Simulation summary

| crystal | symmetry | functional | magnetic moment [μB/atom] |
|---|---|---|---|
| NaMo3Te3 | P63/m | DFT (r2SCAN) | 0.0 |